Pt2 Sn1 Te6 (No. 164), under uniaxial strain of -1.6% in the [0001] direction by PBE+D3(BJ) → length of lattice vector a 4.105 Å, c-axis lattice parameter 15.91 Å, crystallographic density Dx 9.112 g/cm3, average nearest-neighbour interatomic distance 2.804 Å, smallest first-neighbour distance of tellurium 2.706 Å, maximum first-shell bond length around tellurium 3.317 Å